Computed values

When a surface Hf atom (bonded to 4 F and 4 O; 2.2 Å below the adsorbate-free surface's top heavy atom) beside intact adsorbed WF6 on fluorinated m-HfO2(-111) slab with 18.3 F atoms per nm² of surface (surface coverage 0.76 nm⁻²) is calculated with r²SCAN+rVV10 (remark: the surface is metastable, as it has a lower form; a bond of the surface opens), the smallest bond length d(Hf–F) is 1.89 angstrom, the max. Hf-F bond distance is 2.21 angstrom, the smallest bond length d(Hf–O) is 2.11 angstrom and the max. Hf-O bond distance is 2.43 angstrom.